Calculated properties

[r2SCAN meta-GGA] Cu2Al3 in I4/mmm: density = 5.023 g/cm³, mean distance to the nearest neighbour = 2.605 Å, lattice constant a = 2.750 Å, lattice constant c = 18.18 Å, mean distance from the Cu site to its 14 nearest neighbours = 2.799 Å
[r2SCAN meta-GGA] NaCl-type zinc sulphide, (001)-plane biaxial strain: -0.8%: density = 5.028 g/cm³, mean distance to the nearest neighbour = 2.511 Å, shortest distance from Zn to its first shell of neighbours = 2.511 Å, longest distance from Zn to its first shell of neighbours = 2.551 Å, strain normal to the (001) plane = 0.764 % [experimental value: unstrained ZnS (α, hexagonal, P63mc): density = 3.98 g/cm³]
[DFT (PBEsol)] Hf4Cr2IrRh in P4/mmm: density = 14.15 g/cm³, mean distance to the nearest neighbour = 2.755 Å, lattice constant a = 3.190 Å, lattice constant c = 12.84 Å, mean distance from the Hf site to its 14 nearest neighbours = 2.952 Å
[rVV10] C24H12Br6 in P-1: density = 2.236 g/cm³, mean distance to the nearest neighbour = 1.309 Å, lattice constant a = 10.48 Å, lattice constant b = 10.92 Å, lattice constant c = 11.19 Å, mean distance from the Br site to its first shell of neighbours = 2.013 Å
[r2SCAN meta-GGA] ordered Sr0.5Ca1.5IrAgN in Cmmm: density = 6.941 g/cm³, mean distance to the nearest neighbour = 2.396 Å
[DFT (PBEsol)] ZnWO4 (zinc tungstate) in I41/a: density = 7.986 g/cm³, mean distance to the nearest neighbour = 1.857 Å, lattice constant a = 4.835 Å, lattice constant c = 11.14 Å, mean distance from the Zn site to its 8 nearest neighbours = 2.279 Å [experimental value: ZnWO4 (P2/c): density = 7.8 g/cm³ (experimental density)]
[DFT (PBEsol)] FeP (iron monophosphide) in I4/mmm: density = 5.835 g/cm³, mean distance to the nearest neighbour = 2.302 Å, lattice constant a = 3.276 Å, lattice constant c = 4.605 Å, mean distance from the P site to its 6 nearest neighbours = 2.312 Å [experimental value: FeP (orthorhombic, Pnma): density = 6.07 g/cm³]
[DFT (PBEsol)] HfTaCr2C4 in R-3m: density = 10.63 g/cm³, mean distance to the nearest neighbour = 2.124 Å, lattice constant a = 3.089 Å, lattice constant c = 29.00 Å, mean distance from the Hf site to its 6 nearest neighbours = 2.247 Å